First-principles data

ωB97X-D3(BJ) run on the transition state of the gas-phase protolysis Ta(CH3O)5 + HCl → Ta(CH3O)4Cl + CH3OH, singlet path finished: H-O distance (forming bond) = 1.19 Å, H-O Mayer bond order (forming bond) = 0.43
ωB97X-D3(BJ) run on product complex of the gas-phase protolysis Al(CH3CH(CH3)O)(CH3)2 + HBr → Al(CH3)2Br + CH3CH(CH3)OH, multiplicity: singlet finished: H-O distance (bond that the reaction forms) = 0.97 Å, H-O Mayer bond order (bond that the reaction forms) = 0.93
ωB97X-D3(BJ) run on gas-phase complex formed between WOCl4 and HCOOH prior to the addition step that gives W(HCOO)(OH)Cl4, multiplicity: singlet finished: H-O distance (bond that the reaction breaks) = 0.99 Å, H-O Mayer bond order (bond that the reaction breaks) = 0.89, W-O distance (bond that the reaction forms) = 2.36 Å, W-O Mayer bond order (bond that the reaction forms) = 0.26, H-O distance (bond that the reaction forms) = 4.54 Å, H-O Mayer bond order (bond that the reaction forms) = 0.00
ωB97X-D3(BJ) run on gas-phase reaction MoCp2 + Si(OOH)(OSiH3)3 → MoH(OOSi(OSiH3)3)Cp2, second reactant: a molecular model of a hydroperoxide; surface modeled: silica finished: H-O distance (broken bond, in the product) = 2.29 Å, H-O Mayer bond order (broken bond, in the product) = 0.00, Mo-H distance (new bond in the product) = 1.66 Å, Mo-H Mayer bond order (new bond in the product) = 0.84, Mo-O distance (new bond in the product) = 2.03 Å, Mo-O Mayer bond order (new bond in the product) = 0.63
ωB97X-D3(BJ) run on the reactant complex of the gas-phase reaction Mo(MeCp)(CO)(NO) + SiF(OH)(OSiH3)2 → MoH(OSiF(OSiH3)2)(MeCp)(CO)(NO), singlet; second reactant: a molecular model of a silanol beside a fluoride; surface modeled: silica finished: H-O distance (bond that the reaction breaks) = 0.96 Å, H-O Mayer bond order (bond that the reaction breaks) = 0.93, Mo-H distance (bond that the reaction forms) = 4.93 Å, Mo-H Mayer bond order (bond that the reaction forms) = 0.00, Mo-O distance (bond that the reaction forms) = 4.38 Å, Mo-O Mayer bond order (bond that the reaction forms) = 0.00